{"formula": "MnTiIrO6", "sg": "Pna21", "xc": "r2SCAN+U", "magnetic moment per atom [μB/atom]": 0.22}